| Crystal | Symmetry | Case | Functional | Result |
|---|---|---|---|---|
| As2Au3Lu | C2/m, monoclinic | at 5 GPa | PBEsol | maximum first-shell Lu–neighbour separation r_max 3.475 angstrom; ΔV/V -5.110 % |
| LiLu2NbO6 | P21/c, monoclinic | -1.6% isotropic strain within the (010) plane | HSE06 | maximum first-shell Lu–neighbour separation r_max 2.725 angstrom; strain component in the direction normal to (010) 0.992 % |
| Lu2OS2 | P21/c, monoclinic | at 5 GPa | r2SCAN | maximum first-shell Lu–neighbour separation r_max 2.218 angstrom; ΔV/V -4.422 % |
| BiLuO6Sr2 | C2/m, monoclinic | -0.8% isotropic strain within the (010) plane | HSE06 | maximum first-shell Lu–neighbour separation r_max 2.196 angstrom; strain component in the direction normal to (010) 0.562 % |
| LuVO3 | Pnma | at 15 GPa | r2SCAN | maximum first-shell Lu–neighbour separation r_max 2.571 angstrom; ΔV/V -6.294 % |